Simulation summary

| Crystal | Symmetry | Theory | Remark | Density of states N(E) averaged over approximately E_F ± 0.2 eV [states/eV per atom] | Mean Fermi velocity ⟨v_F⟩ [10⁵ m/s] |
|---|---|---|---|---|---|
| NbCu2 | Immm | LAK | doubtful: the k-mesh, or the interpolation on it, may be too coarse | 0.434 | 4.191 |